Computed values

## reactant complex of the gas-phase ligand exchange Ir(Me-amd)(CO)2 + AlCl3 → IrCl(CO)2 + Al(Me-amd)Cl2, singlet; Me-amd: N,N'-dimethylacetamidinate
ωB97M-V//ωB97X-D3(BJ) results
remark: not checked against measurements
298 K enthalpy referenced to the isolated reactants: -165.1 kJ/mol

## entrance-channel complex of the protolysis HfI4(g) + HN(CH3)2(g) → Hf(N(CH3)2)I3(g) + HI(g), total electron spin 0
ωB97M-V//ωB97X-D3(BJ) results
remark: not checked against measurements
298 K enthalpy referenced to the isolated reactants: -103.1 kJ/mol

## entrance-channel complex of the protolysis TaBr5(g) + CH3CH(CH3)OH(g) → Ta(CH3CH(CH3)O)Br4(g) + HBr(g), total electron spin 0
r2SCAN-D4//ωB97X-D3(BJ) results
remark: not checked against measurements
298 K enthalpy referenced to the isolated reactants: -88.4 kJ/mol

## pre-reaction complex for the gas-phase abstraction reaction TiCl4 + GeH3 → TiCl3 + GeH3Cl, spin doublet
ωB97M-V//ωB97X-D3(BJ) results
remark: not checked against measurements
298 K enthalpy referenced to the isolated reactants: -4.0 kJ/mol

## the reactant complex of the gas-phase protolysis TaI5 + HN(CH3)2 → Ta(N(CH3)2)I4 + HI, singlet
r2SCAN-D4//ωB97X-D3(BJ) results
remark: not checked against measurements
298 K enthalpy referenced to the isolated reactants: -96.7 kJ/mol

## the product complex of the gas-phase protolysis RhClI2 + HI → RhI3 + HCl, singlet
r2SCAN-D4//ωB97X-D3(BJ) results
remark: not checked against measurements; a ground state's spin is unsure
298 K enthalpy referenced to the isolated reactants: -88.0 kJ/mol

## the product complex of the gas-phase protolysis MoHCp(CO)3 + CH3OH → MoH(CH3O)(CO)3 + CpH, singlet
PW6B95-D3(BJ)//ωB97X-D3(BJ) results
remark: not checked against measurements
298 K enthalpy referenced to the isolated reactants: 160.3 kJ/mol

## reactant complex of the gas-phase protolysis Pt(CH3)2(cod) + HBr → Pt(CH3)(cod)Br + CH4, singlet; cod: 1,5-cyclooctadiene
r2SCAN-D4//ωB97X-D3(BJ) results
remark: not checked against measurements
298 K enthalpy referenced to the isolated reactants: -38.4 kJ/mol

## product complex for the gas-phase ligand-exchange reaction SnCl2 + GeH4 → SnHCl + GeH3Cl, total electron spin 0
ωB97M-V//ωB97X-D3(BJ) results
remark: not checked against measurements
298 K enthalpy referenced to the isolated reactants: 40.0 kJ/mol

## reactant complex of the gas-phase abstraction Mo(PhMe)2 + CH3 → Mo(cyclo[C(CH2)CHCHCHCHCH])(PhMe) + CH4, spin doublet
PBE0-D3(BJ)//ωB97X-D3(BJ) results
remark: not checked against measurements
298 K enthalpy referenced to the isolated reactants: -5.9 kJ/mol

## reactant complex (RC) for the insertion reaction MoOCl4 + SiHCl → MoO(SiHCl2)Cl3 in the gas phase, total electron spin 0
r2SCAN-D4//ωB97X-D3(BJ) results
remark: not checked against measurements
298 K enthalpy referenced to the isolated reactants: -93.8 kJ/mol

## intermediate of the gas-phase ligand exchange Pt(acac)2 + BCl3 → Pt(acac)Cl + BCl2OC(CH3)(CHC(CH3)(O)), singlet, with both the old and the new bonds; acac: acetylacetonate
ωB97M-V//ωB97X-D3(BJ) results
remark: not checked against measurements
298 K enthalpy referenced to the isolated reactants: -36.5 kJ/mol

## the reactant complex of the gas-phase protolysis Ta(CH3O)I4 + CH3OH → Ta(CH3O)2I3 + HI, singlet
r2SCAN-D4//ωB97X-D3(BJ) results
remark: not checked against measurements
298 K enthalpy referenced to the isolated reactants: -79.0 kJ/mol

## reactant complex (RC) of the protolysis RhCl2F(g) + HF(g) → RhClF2(g) + HCl(g), spin triplet
ωB97M-V//ωB97X-D3(BJ) results
remark: not checked against measurements
298 K enthalpy referenced to the isolated reactants: -47.5 kJ/mol

## ligand-exchange intermediate for WBr5(g) + Al(CH3)2Cl(g) → WBr4Cl(g) + Al(CH3)2Br(g), doublet intermediate bearing both the old and the new bond
r2SCAN-D4//ωB97X-D3(BJ) results
remark: not checked against measurements; strong spin-orbit coupling is left out
298 K enthalpy referenced to the isolated reactants: -89.5 kJ/mol

## the reactant complex of the gas-phase abstraction AlH(CH3)2 + Br → AlH(CH2)(CH3) + HBr, doublet
ωB97M-V//ωB97X-D3(BJ) results
remark: not checked against measurements
298 K enthalpy referenced to the isolated reactants: -117.3 kJ/mol